When the (100) face of Ag-Cu compound AgCu (P4/nmm, tetragonal) (8.5 Å film) is calculated with HISS, the density of electronic states g(E) within roughly 0.2 eV on either side of the Fermi level is 0.233 states/eV per atom.
We ran r²SCAN on the (10-10) face of Pt-Cu compound PtCu₂ (P-3m1, trigonal) (4.6 Å film) and found that its density of electronic states g(E) within roughly 0.2 eV on either side of the Fermi level is 0.603 states/eV per atom.
We ran BLYP on the (10-10) face of Ca-Mg-Rh compound Ca₂MgRh₃ (P6₃/mmc, hexagonal) (4.7 Å film) and found that its density of electronic states g(E) within roughly 0.2 eV on either side of the Fermi level is 1.127 states/eV per atom.
When the (110) face of Hf-Ti-Cu compound HfTiCu (I4mm, tetragonal) (6.4 Å film) is calculated with r²SCAN, the density of electronic states g(E) within roughly 0.2 eV on either side of the Fermi level is 1.355 states/eV per atom.
We ran BEEF-vdW on IrRhZnSi (iridium rhodium zinc silicide) (F-43m, cubic) and found that its density of electronic states g(E) within roughly 0.2 eV on either side of the Fermi level is 0.470 states/eV per atom and its average vF is 3.948 10⁵ m/s.
When Nb5VW4 (P4/mmm) is calculated with HSE, the density of electronic states g(E) within roughly 0.2 eV on either side of the Fermi level is 0.762 states/eV per atom.
When Ir2PdGa3 (P4/mmm) is calculated with OFR2, the density of electronic states g(E) within roughly 0.2 eV on either side of the Fermi level is 0.243 states/eV per atom.
When Nb₄NiInC₂ (niobium nickel indium carbide) (P-6m2, hexagonal) is calculated with HISS, the density of electronic states g(E) within roughly 0.2 eV on either side of the Fermi level is 0.309 states/eV per atom.
When Ta4Mo (I4/m) is calculated with r2SCAN+D3(BJ), the density of electronic states g(E) within roughly 0.2 eV on either side of the Fermi level is 0.972 states/eV per atom.
We ran vdW-DF3-opt2 on the (101) surface of Sc3Ir2Sn (P4/mmm) (9.0 Å film) and found that its density of electronic states g(E) within roughly 0.2 eV on either side of the Fermi level is 0.612 states/eV per atom.
We ran r²SCAN on a (11-20)-cut slab of RbTeF₆ (about 8 Å thick (on the ordered crystal's own axes)) (remark: doubtful: the average over energy may be far from the value at the Fermi level itself, and can even change the other way) and found that its density of electronic states g(E) within roughly 0.2 eV on either side of the Fermi level is 0.637 states/eV per atom.
We ran HSE on ordered LaSe₀.₈S₀.₂(110) (I4/mmm, tetragonal) (12.0 Å film) and found that its density of electronic states g(E) within roughly 0.2 eV on either side of the Fermi level is 0.470 states/eV per atom.